r2SCAN+rVV10 gives the (100) surface plane of C10H8CdClN3O2 [P-1] (terminated by half a layer of H over H, from the bulk band edges) an E_vac − E_CBM of 2.52 eV.

r2SCAN+U gives the (11-1) surface plane of B2FeMnO6 [P-1] (terminated by 2 O over MnFeB2O2, from the bulk band edges) an E_vac − E_CBM of 6.07 eV.

r2SCAN+rVV10 predicts that the (010) surface plane of CsMnSe3Sm [Cmcm] (terminated by Cs over 2 Se, from the bulk band edges) (remark: 4f levels left out) has an E_vac − E_CBM of 1.41 eV.

HSE06 gives the (001) surface of Ba4P2O [Cmce] (ending in half a plane of Ba over Ba, from the bulk band edges) an E_vac − E_CBM of 0.53 eV.

r2SCAN gives the (010) surface plane of NaO3RbTi [C2/c] (terminated by Rb over O, from the bulk band edges) an E_vac − E_CBM of -0.53 eV.

r2SCAN+rVV10 predicts that the (010) surface of CsP7 [Pbcm] (ending in P over 2 P, from the bulk band edges) has an E_vac − E_CBM of 3.42 eV.

r2SCAN predicts that the (103) surface plane of Ag2Ba2NiO2Se2 [I4/mmm] (terminated by half a layer of OSe2 over BaAg, from the bulk band edges) has an E_vac − E_CBM of 4.18 eV.

HSE06 gives the (131) surface plane of MgSn5Te6 [C2/m] (terminated by Te over MgSn5Te4, from the bulk band edges) an E_vac − E_CBM of 3.70 eV.

HSE06 gives the (100) surface plane of BiS2 (bismuth disulfide) [P21] (terminated by Bi over S, from the bulk band edges) an E_vac − E_CBM of 3.92 eV.

HSE06 predicts that the (11-20) surface plane of SiC (silicon carbide) [P3m1] (terminated by SiC over SiC, from the bulk band edges) has an E_vac − E_CBM of 3.82 eV. Measurements on SiC (4H, P63mc) find an electron affinity of 3.2 eV.

r2SCAN gives the (310) surface plane of Bi2SiO5 (bismuth metasilicate) [Cmc21] (terminated by O over O, from the bulk band edges) an E_vac − E_CBM of 3.47 eV.

r2SCAN predicts that the (10-11) surface plane of O6PdSr4 [R-3c] (terminated by Sr over O, from the bulk band edges) has an E_vac − E_CBM of 2.24 eV.

HSE06 gives the (011) surface plane of Bi15O24Y [Pm] (terminated by 2 O over O and 2 O, from the bulk band edges) an E_vac − E_CBM of 3.59 eV.

HSE06 predicts that the (11-1) surface plane of CrO4Sn [P21/c] (terminated by O over O and Cr2Sn2O4, from the bulk band edges) has an E_vac − E_CBM of 5.37 eV.

r2SCAN+rVV10 gives the (10-14) surface of SrCaTe2 [R-3m] (ending in SrCaTe2 over SrCaTe2, from the bulk band edges) an E_vac − E_CBM of 2.78 eV.

HSE06 gives the (10-1) surface plane of double perovskite calcium orthotellurate (terminated by O over O, O and Ca, from the bulk band edges) an E_vac − E_CBM of 1.98 eV.